Simulation summary

1. W self-diffusion along the coincidence interface of W(110) with Al-terminated α-Al2O3(0001), matched at 11:4 surface cells, rotated by 7.1°, Al2O3 strained by 3% and -3.4%: GGA-PBEsol (remark: the same calculation in r2SCAN missed its lab check; an idealized interface; metastable, as the host can rebuild around the defect; the cell's two interfaces act on each other across the thin layer) E^f_SIA (W) 0.25 eV